We ran BEEF-vdW on TaNb$_{2}$AlB$_{8}$ (space group P6/mmm) and found that its density of states within about 0.4 eV of the Fermi energy is 0.256 states/eV per atom.